First-principles data

[r²SCAN+rVV10] brezinaite (Cr3S4) (C2/m): largest atomic moment = 3.16 μB, magnetisation = 0.40 T, size of the spin polarisation at Fermi level = 100 %, lead of parallel spins over the best other order = -3 meV per magnetic atom; vs lab value: ordered moment 2.3 μB (monoclinic, for Cr, neutron diffraction)
[hybrid DFT (HSE06)] Hf(SeO3)2 (P21/c): magnetic moment = 0.0 μB per atom